DFT results

PET-OMAD-S (machine-learned potential) run on InGaTe2, ultrathin sheet finished: average in-plane Young's modulus of the sheet = 45.05 N/m
PBEsol run on Bi2S3, ultrathin sheet finished: average in-plane Young's modulus of the sheet = 69.08 N/m
r²SCAN run on CdF2, sheet finished: average in-plane Young's modulus of the sheet = 41.20 N/m
MACE-MPA-0 (machine-learned potential) run on GeBi2SeTe3, sheet finished: average in-plane Young's modulus of the sheet = 60.00 N/m
LDA run on GaTe, ultrathin sheet finished: average in-plane Young's modulus of the sheet = 63.97 N/m
PBEsol run on HfSe2, sheet finished: average in-plane Young's modulus of the sheet = 69.92 N/m
PET-OMat-S (machine-learned potential) run on BiSbSe3, ultrathin sheet finished: average in-plane Young's modulus of the sheet = 49.41 N/m
PET-MAD-S 1.6 (machine-learned potential) run on ZnSnS2, sheet finished: average in-plane Young's modulus of the sheet = 66.02 N/m
GFN1-xTB (tight binding) run on ZrSSe, ultrathin sheet finished: average in-plane Young's modulus of the sheet = 45.15 N/m
PBEsol run on WMoTe4, ultrathin sheet finished: average in-plane Young's modulus of the sheet = 91.50 N/m
r²SCAN+D3(BJ)-ATM run on AlN, ultrathin sheet finished: average in-plane Young's modulus of the sheet = 121.7 N/m
PBEsol run on PtTe2, ultrathin sheet finished: average in-plane Young's modulus of the sheet = 62.62 N/m